Simulation summary

| Formula | Case | Method | Remark | ²⁹Si isotropic hf coupling (A$_{xx}$ + A$_{yy}$ + A$_{zz}$)/3 [MHz] | b(²⁹Si) (A∥ = a + 2b) [MHz] |
|---|---|---|---|---|---|
| 4H-SiC | pair made of substitutional vanadium on the silicon site and a carbon monovacancy, 4H polytype, charge -2, spin 1/2, on the hexagonal site of C and the quasi-cubic site of Si, about Cs symmetry, nucleus: Si with 4 C at 1.84 to 1.92 Å, 3.26 Å from the atom with the most spin, mean of 2 alike | PBEsol on HSE06 geometries | the isotropic part lacks core polarization | -22.4 | -0.78 |